{"formula": "Cd2S4Si", "sg": "I-42m", "case": "[100] axis strained by +3%, remaining dimensions unchanged", "xc": "vdW-DF3-opt1", "calculated E_gap [eV]": 1.92}